Formula, System, Method, Remark, Result
short-circuited capacitor of tetragonal P4mm KNbO3(001) with Ni-terminated NiAl(001) electrodes, "monodomain ferroelectric of 17 cation planes with NbO2 terminations, CsCl-type NiAl epitaxially strained to it, atomically sharp interfaces, planes counted from the interface with negative bound polarization charge", r2SCAN+rVV10, not checked against measurements, Fermi-level density of states of cation layer 13 0.32 per eV per cation; Fermi-level density of states of cation layer 14 0.0048 per eV per cation; Fermi-level density of states of cation layer 15 0.44 per eV per cation; Fermi-level density of states of cation layer 16 0.0085 per eV per cation; Fermi-level density of states of cation layer 17 0.58 per eV per cation
a shorted capacitor of tetragonal (P4mm) BaTiO3 (001) between Ir-ended IrAl(001) electrodes, "17 cation planes thick, ending in BaO, CsCl-type IrAl strained to fit the film, abrupt single-domain model, planes counted from the interface that the polarization points away from", r2SCAN+rVV10, not checked against measurements; the electrode is strained by up to 6.2%, Fermi-level density of states of cation layer 13 3.5e-06 per eV per cation; Fermi-level density of states of cation layer 14 0.00078 per eV per cation; Fermi-level density of states of cation layer 15 0.00020 per eV per cation; Fermi-level density of states of cation layer 16 0.014 per eV per cation; Fermi-level density of states of cation layer 17 0.019 per eV per cation
short-circuited metal-ferroelectric-metal capacitor of P4mm BaTiO3(001) with SrO-terminated SrRuO3(001) as the metal, "17 cation planes thick, ending in TiO2, cubic perovskite SrRuO3 strained to fit the film, abrupt single-domain model, with Hf in place of all the outermost cations at its top interface, polarized toward the top interface, planes counted from the interface that the polarization points away from", r2SCAN+rVV10, not checked against measurements, Fermi-level density of states of cation layer 13 6.4e-05 per eV per cation; Fermi-level density of states of cation layer 14 9.4e-06 per eV per cation; Fermi-level density of states of cation layer 15 0.0010 per eV per cation; Fermi-level density of states of cation layer 16 0.00064 per eV per cation; Fermi-level density of states of cation layer 17 0.016 per eV per cation
(001)-oriented ferroelectric BaTiO3 film (P4mm) sandwiched between short-circuited TiC(001) electrodes, "17 cation planes thick, ending in TiO2, rock-salt TiC strained to fit the film, abrupt single-domain model, planes counted from the interface that the polarization points away from", r2SCAN+rVV10, not checked against measurements; the electrode is strained by up to 8.2%, Fermi-level density of states of cation layer 13 0.012 per eV per cation; Fermi-level density of states of cation layer 14 0.00033 per eV per cation; Fermi-level density of states of cation layer 15 0.072 per eV per cation; Fermi-level density of states of cation layer 16 0.0027 per eV per cation; Fermi-level density of states of cation layer 17 0.28 per eV per cation
a shorted capacitor of tetragonal (P4mm) BaTiO3 (001) between TiN(001) electrodes, "16 cation planes thick, ending in TiO2 below and BaO above, rock-salt TiN strained to fit the film, abrupt single-domain model, polarized toward the top interface, planes counted from the interface that the polarization points away from", r2SCAN+rVV10, not checked against measurements; the electrode is strained by up to 6.1%, Fermi-level density of states of cation layer 13 0.23 per eV per cation; Fermi-level density of states of cation layer 14 0.0039 per eV per cation; Fermi-level density of states of cation layer 15 0.47 per eV per cation; Fermi-level density of states of cation layer 16 0.012 per eV per cation
a shorted capacitor of tetragonal (P4mm) KNbO3 (001) between MoO2-ended SrMoO3(001) electrodes, "17 cation planes thick, ending in KO, cubic perovskite SrMoO3 strained to fit the film, abrupt single-domain model, planes counted from the interface that the polarization points away from", r2SCAN+rVV10, not checked against measurements, Fermi-level density of states of cation layer 13 0.0029 per eV per cation; Fermi-level density of states of cation layer 14 0.25 per eV per cation; Fermi-level density of states of cation layer 15 0.0041 per eV per cation; Fermi-level density of states of cation layer 16 0.29 per eV per cation; Fermi-level density of states of cation layer 17 0.0092 per eV per cation
polar tetragonal (P4mm) KNbO3(001) slab between the (001) faces of two short-circuited palladium electrodes, "16 cation planes thick, ending in NbO2 below and KO above, fcc Pd strained to fit the film, abrupt single-domain model, polarized toward the top interface, reached by spontaneous reversal from the opposite polarity, planes counted from the interface that the polarization points away from", r2SCAN+rVV10, not checked against measurements, Fermi-level density of states of cation layer 13 0.0019 per eV per cation; Fermi-level density of states of cation layer 14 0.00012 per eV per cation; Fermi-level density of states of cation layer 15 0.029 per eV per cation; Fermi-level density of states of cation layer 16 0.019 per eV per cation
a shorted capacitor of tetragonal (P4mm) PbTiO3 (001) between Pt(001) electrodes, "17 cation planes thick, ending in PbO, fcc Pt strained to fit the film, single domain, with Ba in place of all the outermost cations at its top interface, polarized toward the top interface, planes counted from the interface that the polarization points away from", r2SCAN+rVV10, not checked against measurements, Fermi-level density of states of cation layer 13 1.7e-05 per eV per cation; Fermi-level density of states of cation layer 14 0.00076 per eV per cation; Fermi-level density of states of cation layer 15 0.00033 per eV per cation; Fermi-level density of states of cation layer 16 0.0070 per eV per cation; Fermi-level density of states of cation layer 17 0.018 per eV per cation